Simulation summary

alpha-TeO2 in P41212, Mn on Te's site | r²SCAN with HSE06 band edges (remark: a further charge may be stable; this method missed its lab check) | maximum stable charge state, q_max 3 e | lower limit of the stable charge states -2 e
monoclinic BiSbTe3 in P2/m, No. 10, In on the Sb site, ordered alloy | HSE06 (remark: a further charge may be stable; a charge may not be stable; this method missed its lab check) | maximum stable charge state, q_max 0.00 e
Al4Sb3As in P-43m, Br on Sb's site, an ordered alloy | r²SCAN+rVV10 with HSE06 band edges | maximum stable charge state, q_max 2 e | lower limit of the stable charge states 0.00 e
InAl3As4 in P-43m, P on Al's site, an ordered alloy | HSE06 | maximum stable charge state, q_max 2 e
ordered Hf0.5Zr0.5O2 in P21, No. 4, Sr on the Hf site, ordered alloy | HSE06 (remark: a further charge may be stable) | maximum stable charge state, q_max 0.00 e | lower limit of the stable charge states -2 e
Mg3CdTe4 in P-43m, Na on Cd's site, an ordered alloy | DD-RSH-CAM (remark: a lower state may be missing; a further charge may be stable; this method missed its lab check) | maximum stable charge state, q_max 1 e | lower limit of the stable charge states -1 e
zinc blende CdS in F-43m, No. 216, I on the S site | DD-RSH-CAM (remark: a further charge may be stable; this method missed its lab check) | maximum stable charge state, q_max 1 e | lower limit of the stable charge states 0.00 e
cubic ordered Ga0.25Al0.75P in P-43m, No. 215, Ta on the Ga site, ordered alloy | DD-RSH-CAM | maximum stable charge state, q_max 2 e | lower limit of the stable charge states 0.00 e
cubic ordered Ga0.875Al0.125As in F-43m, No. 216, interstitial Fe, ordered alloy | r²SCAN with HSE06 band edges (remark: a lower state may be missing; a charge may not be stable) | maximum stable charge state, q_max 2 e
galena (PbS), Pt on the Pb site | HSE06 (remark: a charge may not be stable; this method missed its lab check) | maximum stable charge state, q_max 2 e
CH3 on Se's site in free-standing monolayer 2H-MoSe2 | dielectric-dependent range-separated hybrid r²SCAN | highest thermodynamically stable charge state 1 e | lower limit of the stable charge-state range -1 e
rutile GeO2 in P42/mnm, No. 136, Sr on the Ge site | DD-RSH-CAM (remark: a further charge may be stable) | maximum stable charge state, q_max 0.00 e | lower limit of the stable charge states -2 e
hafnon (HfO4Si), interstitial Cu | DD-RSH-CAM (remark: a lower state may be missing; the carriers may be the host's own; a further charge may be stable; a charge may not be stable; this method missed its lab check) | maximum stable charge state, q_max 3 e
zinc-blende AlAs in F-43m, interstitial Mn | HSE06 (remark: a lower state may be missing; this method missed its lab check) | maximum stable charge state, q_max 2 e | lower limit of the stable charge states 0.00 e
Al8SbAs7 in F-43m, B on As's site, an ordered alloy, on the 4b site with 4 Al neighbours at a mean 2.48 Å | r²SCAN with HSE06 band edges (remark: a further charge may be stable) | maximum stable charge state, q_max -1 e | lower limit of the stable charge states -2 e
Al2MgO4 spinel, interstitial Co | DD-RSH-CAM (remark: a lower state may be missing; the carriers may be the host's own; a charge may not be stable; this method missed its lab check) | maximum stable charge state, q_max 4 e
Bi3SbTe6 in R-3m, interstitial P, an ordered alloy | r²SCAN+rVV10 with HSE06 band edges (remark: a lower state may be missing; this method missed its lab check) | maximum stable charge state, q_max 3 e | lower limit of the stable charge states -1 e
triclinic ordered GeSe0.25S0.75 in P-1, No. 2, interstitial P, ordered alloy | HSE06 (remark: a lower state may be missing; a charge may not be stable; a further charge may be stable; this method missed its lab check) | maximum stable charge state, q_max 3 e
cubic ordered Mg0.125Zn0.875Se in F-43m, No. 216, interstitial Si, ordered alloy | r²SCAN with HSE06 band edges (remark: a lower state may be missing; the guest may have taken a host atom's site; a further charge may be stable) | maximum stable charge state, q_max 4 e
sphalerite (SZn), Si on the S site | HSE06 (remark: a further charge may be stable) | maximum stable charge state, q_max 4 e | lower limit of the stable charge states -2 e
tetragonal BaO3Ti, interstitial Ag | DD-RSH-CAM (remark: the perfect host is probably unstable at 0 K; a further charge may be stable; a lower state may be missing; this method missed its lab check) | maximum stable charge state, q_max 3 e | lower limit of the stable charge states 0.00 e
monoclinic O3W in P21/c, No. 14, interstitial Mn | HSE06 (remark: a lower state may be missing; a further charge may be stable; this method missed its lab check) | maximum stable charge state, q_max 7 e | lower limit of the stable charge states 0.00 e
monoclinic Al3N4Y in Cm, No. 8, Ba on the Al site, ordered alloy, Wyckoff position 2a, coordinated by 4 N at an average distance of 1.96 Å | DD-RSH-CAM (remark: the carriers may be the host's own; a charge may not be stable; a further charge may be stable; this method missed its lab check) | maximum stable charge state, q_max 1 e
zinc-blende BP in F-43m, Rh on B's site | HSE06 (remark: a charge may not be stable) | maximum stable charge state, q_max 2 e
cubic ordered In0.25Al0.75P in P-43m, No. 215, Pt on the In site, ordered alloy | DD-RSH-CAM (remark: a charge may not be stable) | maximum stable charge state, q_max 2 e
c-AsB, Bi on the B site | HSE06 (remark: a further charge may be stable) | maximum stable charge state, q_max 2 e | lower limit of the stable charge states 0.00 e
orthorhombic AsGeSe in Pnna, No. 52, interstitial Pd | r²SCAN+rVV10 with HSE06 band edges (remark: a lower state may be missing; a further charge may be stable) | maximum stable charge state, q_max 2 e | lower limit of the stable charge states 0.00 e
orthorhombic Sb2Se3 in Pnma, No. 62, interstitial F | HSE06 (remark: a lower state may be missing; this method missed its lab check) | maximum stable charge state, q_max 1 e | lower limit of the stable charge states -1 e
ζ-Nb2O5, interstitial Au | r²SCAN with HSE06 band edges (remark: a further charge may be stable; a lower state may be missing) | maximum stable charge state, q_max 5 e | lower limit of the stable charge states 1 e
tetragonal ordered Ga0.5Al0.5Sb in P-4m2, No. 115, interstitial As, ordered alloy | DD-RSH-CAM (remark: a lower state may be missing; a further charge may be stable; this method missed its lab check) | maximum stable charge state, q_max 1 e | lower limit of the stable charge states -1 e
tausonite (O3SrTi), Cd on the Ti site | DD-RSH-CAM (remark: a further charge may be stable) | maximum stable charge state, q_max 1 e | lower limit of the stable charge states -2 e
monoclinic ordered Ga0.125Al0.875N in Cm, No. 8, Pd on the Ga site, ordered alloy | r²SCAN with HSE06 band edges | maximum stable charge state, q_max 2 e | lower limit of the stable charge states -3 e